Simulation summary

Se1 Zr1 [Cmcm, No. 63] was studied in LAK (remark: doubtful: it includes the strain energy of another functional's geometry), where its E_form equals -1.3 eV/atom. Within r2SCAN, Co8 Pt1 Rh1 [P4/m, No. 83] (1 + 1 superlattice) (remark: doubtful: it includes the strain energy of another functional's geometry) is found to have an E_form of 0.0 eV/atom. Within Stillinger-Weber (force field), ordered CdSe0.5S0.5 [P3m1, No. 156] (2 + 2 superlattice) is found to have a volume per atom of 26 Å^3/atom. Ca2 In1 Ir1 Pd1 [Pmmn, No. 59] (2 + 2 superlattice) was studied in PET-OMAD-S (machine-learned potential), where its volume per atom equals 22 Å^3/atom. Within PBEsol, Pt3 Ta2 Zn3 [Pmc21, No. 26] (2 + 2 superlattice) is found to have an E_form of -0.3 eV/atom. Within HSE06, Ca2 Cu1 Ge1 Ni3 Si1 [P3m1, No. 156] (2 + 2 superlattice) is found to have an E_form of -0.4 eV/atom. Ge2 Lu1 Mn2 Ru2 Sc1 Si2 [P2, No. 3] (2 + 2 superlattice) was studied in r2SCAN, where its magnetic moment equals 0.6 Bohr magnetons per atom. C1 Hf1 Mg1 Nb1 [P2/c, No. 13] (2 + 2 superlattice) was studied in r2SCAN, where its E_form equals -0.5 eV/atom. Within PET-MAD-S 1.6+D3(BJ) (machine-learned potential), ordered RbZnAs0.5P0.5 [P-3m1, No. 164] (2 + 2 superlattice) is found to have a volume per atom of 26 Å^3/atom. Cu5 In2 Ir5 [P2/c, No. 13] (2 + 2 superlattice) was studied in r2SCAN, where its mean nearest-neighbour (NN) distance of copper for a coordination number of 12 equals 2.727 Å and its mean nearest-neighbour (NN) distance of iridium for a coordination number of 12 equals 2.728 Å. Al1 Co2 Y1 Zr1 [Imm2, No. 44] was studied in r2SCAN+rVV10, where its density of states N(E) averaged over approximately E_F ± 0.4 eV equals 0.899 states/eV per atom. Within r2SCAN, Ge1 Hf1 Ni1 [P-6m2, No. 187] is found to have a R(589 nm) of 45.95 %, a RI at 589 nm of 2.972, an extinction coefficient at 589 nm of 2.494, a RI at 193 nm of 1.868 and an extinction coefficient at 193 nm of 2.237.